First-principles data

PET-OMAD-S (machine-learned potential) predicts that Sr2SiGeH12 (R-3m) (remark: doubtful: the cell and its end members may not have kept one structure) has a mixing energy relative to SrGeH₆ and SrSiH₆ in the R3̄m structure of 1.102 meV per atom.